Calculated properties

Calculations on monoclinic ordered ZnTe$_{0.125}$Se$_{0.25}$S$_{0.625}$ (C2, no. 5) with DFT-r2SCAN yield a volume of 21 Å³ per atom.